Ru(acac)3 adsorbed on bare Cu(111), coverage 0.67 per nm², intact / r2SCAN+rVV10 / min. d(C–Cu), adsorbate C to surface Cu: 2.15 Å / min. d(O–Cu), adsorbate O to surface Cu: 1.98 Å / largest C-C bond length change, adsorbed minus free molecule: 0.097 Å / largest Δr(Ru–O) upon adsorption: 0.067 Å / largest Δr(C–O) upon adsorption: 0.059 Å